Computed values

[r2SCAN with HSE06 band edges] Ag2BiSbSe4 (Imma), Sn_Sb center: ε(0/-1) − Ev = 0.00 eV, Ec − ε(0/-1) = 0.66 eV
[DD-RSH-CAM] ordered inverse spinel MgGa2O4 (P4_122), Ga_i center (remark: further charges may be stable): ε(+3/+1) − Ev = 5.17 eV, Ec − ε(+3/+1) = 1.19 eV, ε(+1/0) − Ev = 6.32 eV, Ec − ε(+1/0) = 0.04 eV
[PBE0] BN (F-43m), C_B-V_N associate (remark: C_B–v_N can rearrange into a lower defect): ε(+2/+1) − Ev = 2.93 eV, ε(+1/0) − Ev = 4.14 eV
[hybrid DFT (HSE06)] 1T-SnS2, S_Sn center (remark: further charges may be stable): ε(+1/0) − Ev = 0.26 eV, Ec − ε(+1/0) = 2.05 eV
[hybrid DFT (HSE06)] sulvanite Cu3VS4 (P-43m), Cl on S's site: ε(+1/0) − Ev = 0.36 eV, Ec − ε(+1/0) = 1.67 eV, ε(0/-1) − Ev = 1.50 eV, Ec − ε(0/-1) = 0.54 eV
[hybrid DFT (HSE06)] Sr2CaO3 (P-3m1), V_O center, site 2d at 1/3 2/3 0.85 (remark: further charges may be stable): ε(+2/+1) − Ev = 2.25 eV, Ec − ε(+2/+1) = 2.62 eV, ε(+1/0) − Ev = 3.85 eV, Ec − ε(+1/0) = 1.02 eV
[hybrid DFT (HSE06)] Ba2CaAl2As4 (C2/m), Li_Ca center: ε(0/-1) − Ev = 0.04 eV, Ec − ε(0/-1) = 0.80 eV
[hybrid DFT (HSE06)] 4H-SiC, Cl_C-P_Si associate (remark: Cl_C–P_Si(+4) may not be converged): ε(+4/+3) − Ev = 0.15 eV, Ec − ε(+4/+3) = 2.99 eV